First-principles data

trigonal K$_{3}$CaCd$_{2}$F$_{9}$ in #164 was studied in r2SCAN meta-GGA, where its distance to the convex hull equals 27 meV atom⁻¹, its cohesion energy equals 4.00 eV per atom and its D$_{calc}$ equals 3.60 g/cm³.